Computed values

We ran rev-vdW-DF2 on In2TeSe (space group P3m1) (ordered P3m1 structure with 0% unlike-atom pairs) and found that its total energy with respect to the P-6m2 configuration with 33% unlike-atom pairs is 0.698 meV atom⁻¹.

When ZrNbGaC (space group P-6m2) (ordered P-6m2 structure with 0% unlike-atom pairs) is calculated with PET-OMat-S (machine-learned potential), the total energy with respect to the P-6m2 configuration with 33% unlike-atom pairs is 9.074 meV atom⁻¹.